DFT results

We ran r²SCAN+rVV10 with HSE06 band edges on tetragonal Nb5Se4(110) deposited on cubic MgSe(100) (remark: this method failed a lab check: a barrier's change between two metals on one substrate) and found that its electron barrier height is 0.594 eV and its hole barrier height is 1.94 eV.
We ran r²SCAN with HSE06 band edges on TaSi2 on top of BP(110) (remark: this method failed a lab check: a barrier's change between two contacts on one III–V crystal; this method failed a lab check: a barrier's change between two nitrides or other such compounds on Si or Ge) and found that its electron barrier height is 1.36 eV and its hole barrier height is 0.590 eV.
When Fm-3m Pt(111) on P-3m1 MgO2H2(0001) is calculated with r²SCAN+rVV10 with HSE06 band edges (remark: this method failed a lab check: a barrier's change between two metals on one substrate), the electron barrier height is 5.58 eV and the hole barrier height is 0.963 eV.
When Sc3Si5 on top of GaP(001) is calculated with r²SCAN with HSE06 band edges (remark: this method failed a lab check: a barrier's change between two contacts on one III–V crystal; this method failed a lab check: a barrier's change between two nitrides or other such compounds on Si or Ge), the electron barrier height is 0.946 eV and the hole barrier height is 1.29 eV.
When Fm-3m Co2FeSi(110) on Fm-3m CdF2(110), fit 2 is calculated with r²SCAN+rVV10 with HSE06 band edges (remark: this method failed a lab check: a barrier's change between two metals on one substrate), the electron barrier height is 0.925 eV and the hole barrier height is 4.30 eV.
When trigonal Ta2C(01-11) deposited on cubic MgO(100) is calculated with r²SCAN+rVV10 with HSE06 band edges (remark: this method failed a lab check: a barrier's change between two metals on one substrate), the electron barrier height is 3.02 eV and the hole barrier height is 3.67 eV.
When cubic TiN(100) deposited on hexagonal YInO3(10-10) is calculated with r²SCAN+rVV10 with HSE06 band edges (remark: this method failed a lab check: a barrier's change between two metals on one substrate), the electron barrier height is 0.0354 eV and the hole barrier height is 3.54 eV.
We ran r²SCAN with HSE06 band edges on Na on Ge(111) and found that its electron barrier height is 0.685 eV and its hole barrier height is -0.0320 eV.
When Co2Si on top of BeTe(110) is calculated with r²SCAN with HSE06 band edges (remark: this method failed a lab check: a barrier's change between two contacts on one III–V crystal; this method failed a lab check: a barrier's change between two nitrides or other such compounds on Si or Ge), the electron barrier height is 1.60 eV and the hole barrier height is 0.809 eV.
When Tl on top of BP(110) is calculated with r²SCAN with HSE06 band edges (remark: this method failed a lab check: a barrier's change between two contacts on one III–V crystal; this method failed a lab check: a barrier's change between two nitrides or other such compounds on Si or Ge), the electron barrier height is 1.41 eV and the hole barrier height is 0.535 eV.
We ran r²SCAN+rVV10 with HSE06 band edges on tetragonal Mo2B(001) deposited on cubic CaS(100) (remark: this method failed a lab check: a barrier's change between two metals on one substrate) and found that its electron barrier height is 0.263 eV and its hole barrier height is 3.13 eV.
We ran r²SCAN with HSE06 band edges on NiAs on InGaAs2(110) (remark: this method failed a lab check: a barrier's change between two contacts on one III–V crystal; this method failed a lab check: a barrier's change between two nitrides or other such compounds on Si or Ge) and found that its electron barrier height is -0.0617 eV and its hole barrier height is 0.581 eV.
When Fm-3m Au(111) on C2/c BiO2(111), fit 2 is calculated with r²SCAN+rVV10 with HSE06 band edges (remark: this method failed a lab check: a barrier's change between two metals on one substrate), the electron barrier height is 0.232 eV and the hole barrier height is 2.08 eV.
When Fm-3m Au(100) on Fm-3m BaO(100) is calculated with r²SCAN+rVV10 with HSE06 band edges (remark: this method failed a lab check: a barrier's change between two metals on one substrate), the electron barrier height is 2.19 eV and the hole barrier height is 1.04 eV.
We ran r²SCAN+rVV10 with HSE06 band edges on P-3m1 Sc2C(10-10) on P63mc AlN(11-20), fit 2 (remark: this method failed a lab check: a barrier's change between two metals on one substrate) and found that its electron barrier height is 2.32 eV and its hole barrier height is 3.32 eV.
When cubic TaC(100) deposited on cubic SrSe(100), lattice match 2 is calculated with r²SCAN+rVV10 with HSE06 band edges (remark: this method failed a lab check: a barrier's change between two metals on one substrate), the electron barrier height is 0.920 eV and the hole barrier height is 2.02 eV.
When R-3m HgIn(10-14) on Pmc21 AlGaN2(010) [wurtzite (10-10)] is calculated with r²SCAN+rVV10 with HSE06 band edges (remark: this method failed a lab check: a barrier's change between two metals on one substrate), the electron barrier height is 2.08 eV and the hole barrier height is 2.31 eV.
When tetragonal Mo3B2(201) deposited on rhombohedral B6P(10-11) is calculated with r²SCAN+rVV10 with HSE06 band edges (remark: this method failed a lab check: a barrier's change between two metals on one substrate), the electron barrier height is 1.47 eV and the hole barrier height is 1.73 eV.
We ran r²SCAN+rVV10 with HSE06 band edges on P42/mnm RuO2(101) on C2/c CaAl4O7(100) (remark: this method failed a lab check: a barrier's change between two metals on one substrate) and found that its electron barrier height is 3.55 eV and its hole barrier height is 2.33 eV.
When P41212 Ti5Si4(001) on Fm-3m RbCl(100) is calculated with r²SCAN+rVV10 with HSE06 band edges (remark: this method failed a lab check: a barrier's change between two metals on one substrate), the electron barrier height is 0.922 eV and the hole barrier height is 5.37 eV.
We ran r²SCAN+rVV10 with HSE06 band edges on hexagonal WN(10-10) deposited on tetragonal ZrO2(100), lattice match 4 (remark: this method failed a lab check: a barrier's change between two metals on one substrate) and found that its electron barrier height is 2.63 eV and its hole barrier height is 3.06 eV.
When NbB2 on top of ZnS(001) is calculated with r²SCAN with HSE06 band edges (remark: this method failed a lab check: a barrier's change between two contacts on one III–V crystal; this method failed a lab check: a barrier's change between two nitrides or other such compounds on Si or Ge), the electron barrier height is 1.15 eV and the hole barrier height is 2.21 eV.
When orthorhombic HfSi(110) deposited on cubic BN(110), lattice match 2 is calculated with r²SCAN+rVV10 with HSE06 band edges (remark: this method failed a lab check: a barrier's change between two metals on one substrate), the electron barrier height is 2.62 eV and the hole barrier height is 3.17 eV.
When monolayer WS2 on Cr(100) is calculated with r²SCAN+rVV10 with HSE06 band edges (remark: the sheet didn't stay whole; this method failed a lab check: a barrier's change between two contacts, against spectra), the electron barrier height is 0.922 eV and the hole barrier height is 1.14 eV.
We ran r²SCAN+rVV10 with HSE06 band edges on hexagonal BaAg5(10-10) deposited on hexagonal AlN(10-10), lattice match 2 (remark: this method failed a lab check: a barrier's change between two metals on one substrate) and found that its electron barrier height is 2.81 eV and its hole barrier height is 2.83 eV.
When the monolayer PtTe2/TaSe2 interface is calculated with r²SCAN+rVV10 with HSE06 band edges (remark: this method failed a lab check: a barrier's change between two contacts, against spectra), the electron barrier height is 1.01 eV and the hole barrier height is -0.358 eV.
When Fm-3m NiSi2(111) on I-42d SiO2(101) is calculated with r²SCAN+rVV10 with HSE06 band edges (remark: this method failed a lab check: a barrier's change between two metals on one substrate), the electron barrier height is 3.32 eV and the hole barrier height is 4.50 eV.
When Si0.7Al0.3O1.85 on top of 4H-SiC is calculated with r²SCAN with hybrid band edges (remark: a learned potential made the glass; this method failed a lab check: barrier for electrons), the conduction band discontinuity (Si0.7Al0.3O1.85 relative to 4H-SiC) is 2.42 eV.
When cubic SmRh(110) deposited on cubic BAs(110) is calculated with r²SCAN+rVV10 with HSE06 band edges (remark: this method failed a lab check: a barrier's change between two metals on one substrate; 4f levels left out), the electron barrier height is 0.931 eV and the hole barrier height is 0.824 eV.
We ran r²SCAN+rVV10 with HSE06 band edges on Cmcm TiSi2(021) on F-43m ZnS(110) (remark: this method failed a lab check: a barrier's change between two metals on one substrate) and found that its electron barrier height is 1.14 eV and its hole barrier height is 2.27 eV.
When orthorhombic NiSb2(110) deposited on cubic Ba2MgWO6(110) is calculated with r²SCAN+rVV10 with HSE06 band edges (remark: this method failed a lab check: a barrier's change between two metals on one substrate), the electron barrier height is 1.16 eV and the hole barrier height is 3.13 eV.
We ran r²SCAN+rVV10 with HSE06 band edges on Fd-3m LaRu2(100) on P212121 As2O5(100) (remark: this method failed a lab check: a barrier's change between two metals on one substrate) and found that its electron barrier height is -0.117 eV and its hole barrier height is 3.91 eV.